{"compound": "YAuZn4", "space_group": "P6/mmm", "system": "(11-20) surface, 4.4 Å film", "method": "PBE", "work function [eV]": 4.14}
{"compound": "RuVO4", "space_group": "Cmmm", "system": "(100) surface, 13.0 Å film", "method": "PBE", "work function [eV]": 5.40}
{"compound": "Na3N", "space_group": "P6/mmm", "system": "(11-20) surface, 4.4 Å film", "method": "AM05", "remark": "doubtful", "work function [eV]": 1.48}
{"compound": "Sc₂In intermetallic", "space_group": "P6₃/mmc", "system": "(112̄0) facet, thickness t = 7.5 Å", "method": "PBEsol", "work function [eV]": 3.89}
{"compound": "InCu₃O₂ (indium copper oxide)", "space_group": "R3̄m", "system": "(0001) facet, thickness t = 9.7 Å", "method": "PBE+D3", "remark": "doubtful", "work function [eV]": 4.70}
{"compound": "LiAg₃ intermetallic", "space_group": "I4/mmm", "system": "(1 0 0) facet, thickness t = 4.0 Å", "method": "PBEsol", "work function [eV]": 4.09}
{"compound": "TiGeSi (1 0 0)", "space_group": "Fdd2", "system": "thickness t = 3.7 Å", "method": "r2SCAN", "work function [eV]": 3.95}
{"compound": "ordered TiSi₀.₅Ge₀.₅", "system": "film with its surfaces parallel to the (010) planes, around 7 Å in thickness, indices relative to the ordered structure's axes, outermost Ge exchanged for Pt", "method": "r2SCAN", "work function [eV]": 4.05}
{"compound": "Ta3CN2", "space_group": "Amm2", "system": "(010) surface, 9.2 Å film", "method": "PBE", "work function [eV]": 4.47}
{"compound": "α-NaHg (0 0 1)", "system": "thickness t = 5.3 Å", "method": "r2SCAN", "work function [eV]": 2.73}
{"compound": "PtTe (platinum telluride)", "space_group": "R3̄m", "system": "ultrathin sheet, 2 ML", "method": "rev-vdW-DF2", "work function [eV]": 4.82}
{"compound": "CsCl-type CoTi (1 1 0)", "system": "thickness t = 8.4 Å", "method": "r2SCAN", "remark": "doubtful", "work function [eV]": 4.13}
{"compound": "MoSi2-type AlAu₂ (0 0 1)", "space_group": "I4/mmm", "system": "thickness t = 4.4 Å", "method": "r2SCAN", "work function [eV]": 4.63}
{"compound": "MnP-type nickel monosilicide (1 0 0)", "space_group": "Pnma", "system": "thickness t = 5.2 Å", "measured": "NiSi (Pnma): work function 4.84 eV", "method": "PBEsol", "work function [eV]": 4.96}
{"compound": "Pb₃Si₂C₃", "system": "ultrathin sheet", "method": "PBEsol", "remark": "doubtful", "work function [eV]": 4.06}
{"compound": "TiVSi₄ (titanium vanadium silicide)", "space_group": "F222", "system": "(1 1 0) facet, thickness t = 8.1 Å", "method": "PBE", "work function [eV]": 4.13}
{"compound": "ThCr2Si2-type BaPd₂As₂ (1 0 0)", "space_group": "I4/mmm", "system": "thickness t = 4.5 Å", "method": "PBE", "work function [eV]": 3.08}
{"compound": "Sc₂V intermetallic", "space_group": "P6̄m2", "system": "(112̄0) facet, thickness t = 4.7 Å", "method": "PBE", "work function [eV]": 2.76}
{"compound": "η-AuSn₄ (0 0 1)", "space_group": "Ccce", "system": "thickness t = 13.1 Å", "method": "PBEsol", "work function [eV]": 4.30}
{"compound": "LiAg₂Cd intermetallic", "space_group": "Fm3̄m", "system": "(1 1 0) facet, thickness t = 6.9 Å", "method": "r2SCAN+D4", "work function [eV]": 3.96}
{"compound": "ordered Zr₀.₅Ti₀.₅Sn (1 0 0)", "space_group": "Pmn2₁", "system": "thickness t = 8.5 Å", "method": "PBE", "work function [eV]": 3.85}
{"compound": "ordered W₀.₂Mo₀.₈ (1 0 0)", "space_group": "C2/m", "system": "thickness t = 12.9 Å", "method": "BLYP", "work function [eV]": 3.47}
{"compound": "GeSi₄C (0 1 0)", "space_group": "Imm2", "system": "thickness t = 5.4 Å", "method": "PBEsol", "work function [eV]": 5.11}
{"compound": "CsCl-type PdCu (1 1 0)", "system": "thickness t = 6.4 Å", "method": "PBE", "work function [eV]": 5.02}